First-principles data

| formula | space group | case | method | remark | result |
|---|---|---|---|---|---|
| In2O3:Mo (Ia-3, [Mo] = 4.8×10²⁰ cm⁻³, 1.56% of In sites) | - | periodic array of neutral dopants, site beside 6 O, at the undoped r2SCAN lattice, site symmetry -3, no spin-orbit coupling | TASK on r2SCAN geometries | not checked against measurements; another form is close in energy, and other methods may prefer it; dopant states pin the Fermi level, so the carrier count is an estimate | ratio of doped to pristine conduction band velocity where E_F would lie with one electron per dopant, corrected for the array's zone folding 0.98; Bloch character of the unfolded conduction band at the filling level for one electron per dopant atom 98 %; Mo-derived fraction of the conduction band (CB) at the nominal Fermi level for one electron per impurity 0.8 %; projection of the pristine host conduction band onto the atom the dopant replaces, at the Fermi energy assuming one electron per dopant 0.9 % |
| vapor-phase conversion of Sc(CH3)2Cl and Al(CH3)3 into Sc(CH3)3 and Al(CH3)2Cl by exchange of ligands | - | - | PBE0-D3(BJ)//ωB97X-D3(BJ) | not checked against measurements | enthalpy of reaction at 298 K 66.5 kJ/mol |
| RuAl | Pm-3m | Bi migration by the vacancy mechanism, on Al's site, paired with a vacancy of Al, rich limits set by the pure elements or spontaneous vacancies, ignoring other compounds | RPBE on r2SCAN geometries | the same calculation in r2SCAN missed its lab check; a structure wasn't relaxed in its final electronic state; an upper bound; the vacancy wasn't relaxed in its final electronic state; diffusion in real samples may be far faster | activation energy for diffusion including vacancy formation in the ruthenium-rich limit 4.85 eV; activation energy for diffusion including vacancy formation in the aluminum-rich limit 6.12 eV |
| oxygen-assisted abstraction Ru(CO)4* + O* → Ru(CO)3* + CO2* on Ru(0001) precovered with 5.0 O per nm² | - | 1.59 nm² cell | RPBE//rev-vdW-DF2 | a ligand is bound by another atom than usual; the barrier may be too low, as DFT didn't follow the whole path; DFT didn't follow the whole path | activation barrier from reactants adsorbed at infinite separation 1.59 eV |
| F-doped silicon oxide (SiOF) with 7 at.% F (amorphous Si36F8O68 model) | - | reaction Si-O + H2S → Si-SH + H-O of one molecule with one Si-O bond, at one 1.61 Å bond picked as typical, with the attacked Si bonded to 4 O, and the leaving O to 2 Si at an angle of 168° to the bond | rev-vdW-DF2 on r2SCAN+rVV10 geometries | the same calculation in r2SCAN+rVV10 missed its lab check on reaction energies; the glass is a bond-switching model | product-state energy with the free molecule plus empty glass as the zero of energy (negative = more stable) 0.96 eV |
| zinc-blende ZnSe | F-43m, No. 216 | missing Zn atom, charge -2, atom: Se with 3 Zn at 2.38 Å, 2.3 Å from the defect | r2SCAN ΔSCF | such values missed their lab check, which had only other elements | Se 3d core-level shift (CLS) referenced to the ideal bulk crystal -1.35 eV; Se 3d BE shift due to initial-state effects, relative to the perfect lattice -1.38 eV; final-state contribution to the Se 3d core-level shift relative to the perfect crystal 0.03 eV |
| amorphous In-Ga-Zn oxide (In:Ga:Zn = 2:3:1) | - | In atom (bonded to 5 O; 3.94 Å from the defect) at an O vacancy (charge +2; the missing O was bonded to 2 In, 1 Ga and 1 Zn; nearest metals In at 2.3 Å, Zn at 2.3 Å, In at 2.9 Å, Ga at 2.9 Å and Ga at 3.4 Å) | HSE06 on r2SCAN geometries | such values missed their lab check, which had only other elements; a learned potential made the glass | ¹¹⁵In nuclear quadrupole coupling constant (C_Q) -232 MHz |
| amorphous mixed oxide of indium, gallium and zinc in the atomic proportions 3:2:1 | - | O atom (bonded to 3 In and 1 Ga; 3.56 Å from the defect) at an O vacancy (charge 0; the missing O was bonded to 1 In, 1 Ga and 1 Zn; nearest metals Zn at 2.1 Å, In at 2.3 Å, Ga at 2.5 Å, Ga at 2.6 Å and Zn at 3.2 Å) | r2SCAN meta-GGA | not checked against measurements; a learned potential made the glass; with the core hole its sign may differ | initial-state O 1s core-level binding energy shift relative to the O average in the defect-free film 0.37 eV; change in the atom's initial-state O 1s binding energy on introducing the defect 0.04 eV |
| Si dangling bond (backed by two Si and one O) with B in place of the Si near the interface of SiO2 on Si0.75Ge0.25(001) strained to Si | - | 0.8 Å into the Si0.75Ge0.25 from interface 2 | HSE06 hybrid DFT | one site in one model; shallow levels aren't counted | charge state stable throughout the band gap of Si0.75Ge0.25 0.00 e |
| Co-segregated Mo(110)/Ru(0001) coincidence interface | - | one solute atom per 1.05 nm², matched at 15:16 surface cells, rotated by 24.7°, Ru strained by 3% and 0.9% | r2SCAN meta-GGA | this method missed its lab check; an idealized interface, with no sites tried inside the Ru | Rice-Wang strengthening energy per solute atom (positive = strengthening, negative = embrittling), solute remaining on the Mo surface -0.08 eV; Δ(2γ_int), solute on the Mo fracture surface -0.01 J m⁻² |
| bare GaAs(110) | - | I atom (in H2ISi; bonded to Si) of reacted SiH2I2 (split into H2ISi (on As) and I (on Ga)), coverage 0.74 per nm² | r2SCAN ΔSCF on r2SCAN+rVV10 geometries | its lab check passed, but had no case like this; other products may be lower | I 3d5/2 core-level binding energy (CLBE, from the surface's pre-adsorption vacuum level, aligned to one measured peak) 625.47 eV |
| HF2⁻ attack, with NH4⁺, on the Si-Si bond of SiF-Si in water, at a corner site of a ten-atom Si cluster capped with H that models a Si(111) surface | - | 3 further explicit waters, etchant at 1 mol/L, its parts already together, associative path | r2SCAN-D4/SMD//B3LYP-D4 | this method missed its lab check; no saddle was found, so a constrained structure stands in for it | Gibbs energy change from the separated reactants to transition state 2 (Si–Si bond scission) at 25 °C 88.0 kJ/mol |
| HfF4(100) with one added HfF4 unit | - | reaction HfH* + F* + SiH4(g) → HfH2* + SiH3F(g) at the added Hf atom (originally bonded to 6 F), 1.52 nm² cell | rev-vdW-DF2//r2SCAN+rVV10 | not checked against measurements | reaction energy for uptake of the ligand 0.91 eV |
| MnO(100) at zero adsorbate coverage | - | reaction Mn* + NbF5(g) → [1 Nb in Mn's place, with 3 F adsorbed]* + MnF2(g) at a top Mn atom (originally bonded to 5 O), 1.35 nm² cell | ωB97M-V//r2SCAN+rVV10 | not checked against measurements | reaction energy for the conversion step 0.17 eV |
| single Ni atom adsorbed on the Au(111) surface at a biaxial tensile strain of 3% | - | - | transition-state theory on RPBE with r2SCAN+rVV10's prefactor | not checked against measurements; functionals disagree on its spin; only a scale, as the barrier is under 3 kT | k_hop per path along the easiest direction (T = 250 °C) 3.4e+11 s⁻¹; k_hop per path along the easiest direction (T = 400 °C) 5.9e+11 s⁻¹ |
| InMe3 adsorbed on α-cristobalite SiO2(101) with 4.9 NH2 per nm² | - | coverage 0.61 per nm², intact | r2SCAN+rVV10 | the surface is metastable, as it has a lower form | Bader charge on the adsorbate (net, positive for electron loss) -0.09 e; VL shift upon adsorption 0.80 eV |
| perovskite CaTiO3 with 4 Ca replaced by Nd and 4 Ti by Al in a supercell of 8 formula units | - | one quasi-random cell, stress-free, space group P1, pseudocubic axes a ≤ b ≤ c, single domain at 0 K and fixed strain | DFT (PBEsol) | the same calculation in r2SCAN+rVV10 missed its lab check; the perovskite cell's tilts and polarity may come from its cation order; the cell is polar, so this may be a frozen ferroelectric's response; r2SCAN+rVV10 overestimates undoped CaTiO3's permittivity | mean zero-frequency dielectric permittivity ε(0) 41.3; total (electronic + ionic) dielectric constant along a 44.9; b-axis static k value 35.5; static dielectric tensor component ε_cc 43.4 |
| amorphous ternary oxide containing gallium and zinc in a mole ratio of 1 to 2 | - | Zn atom (bonded to 5 O; to 4 O without the defect; 3.22 Å from the defect) at an O vacancy (charge 0; the missing O was bonded to 2 Ga and 1 Zn; nearest metals Zn at 1.5 Å, Ga at 1.9 Å, Ga at 2.4 Å, Ga at 2.9 Å and Zn at 3.2 Å) | HSE06 on r2SCAN geometries | such values missed their lab check; a learned potential made the glass; includes a lasting rearrangement of the glass | ⁶⁷Zn quadrupolar coupling constant C_Q -8.9 MHz |
| Al2O3 on Al0.25Ga0.75N(0001) | - | N atom (bonded to 2 Al at 1.90 to 1.91 Å and 2 Ga at 1.95 to 1.97 Å; 3.2 Å from the defect's centre; 4.1 Å into the Al0.25Ga0.75N from the interface at the Ga face (0001) of Al0.25Ga0.75N) at an N vacancy (charge +1; 4.0 Å into the Al0.25Ga0.75N from the interface at the Ga face (0001) of Al0.25Ga0.75N) in a stack | HSE06 hybrid DFT | one small model of the interface; the glass has partly ordered | ground-state intrinsic atomic orbital (IAO) charge on the nitrogen atom -0.95 e |
| SiGe oxide etching by HF2⁻(aq) (cluster Ge(OH)3-OSiH3, Ge-O bond broken) | - | 1 further explicit water, etchant at 1 mol/L, associative path | PBE0-D3(BJ)/SMD//B3LYP-D4 | this method missed its lab check; the change with temperature is unreliable; with so few waters the barrier may be far off | log10 k (Eyring, per bond, k in s⁻¹, 80 °C, 1 M etchant) 7.2 |
| CHNH2* dissociating to CHNH* + H* on Al/Cu-terminated η2-CuAl(001) (b < c < a) | - | - | RPBE//rev-vdW-DF2 | not checked against measurements | surface reaction energy ΔE, each adsorbate in its own cell -0.21 eV |
| zinc-blende GeSi | - | Ag substitutional on Si, an ordered alloy, charge -2, spin 1/2, about C1 symmetry, nucleus: Si with 4 Ge at 2.40 to 2.41 Å, 6.01 Å from the atom with the most spin | HSE06 hybrid DFT | the isotropic part lacks core polarization | ²⁹Si a_iso -25.9 MHz; axial component b of the ²⁹Si hyperfine tensor (A∥ = a + 2b) -4.09 MHz |
| Lu-doped monoclinic HfO2 (P21/c) with Lu on 6.25% of cation sites and charge-compensating vacancies on 1.56% of O sites | - | clamped to the polar phase's (111) plane at -2% biaxial strain, in its own lowest orientation, one quasi-random Hf30Lu2O63 cell | r2SCAN meta-GGA | not checked against measurements; the monoclinic phase is strongly distorted | smallest pseudocubic lattice constant 5.052 Å; intermediate axis length of the pseudocubic unit cell 5.157 Å; longest pseudocubic lattice parameter 5.354 Å |
| hydroxylated α-Al2O3(0001), with 15.3 bridging OH per nm² | - | band of the bend of OH bonded to two Al (the 2nd highest in wavenumber of 7 such; 2 modes per cell) at the reacting site before the step O-H* + (O)2MoF4* → (O)3MoF3* + HF (earlier: MoF6 binds at O-H and loses F as HF, then the grafted group loses F as HF to another O-H), 1.4 nm² cell | r2SCAN+rVV10 | such values missed their lab check in r2SCAN+rVV10 | intensity-weighted centroid of the harmonic frequencies 956 1/cm; ν̃_harm with H replaced by ²H 750 1/cm |